Simulation summary

With hybrid DFT (HSE06), we obtain for Ca2O5I (C2) a calculated E_gap of 0.00 eV. In experiments on BeSe (F-43m), the band gap is 4.2 eV. With r2SCAN+D3(BJ), we obtain for wurtzite BeSe a calculated E_gap of 3.65 eV.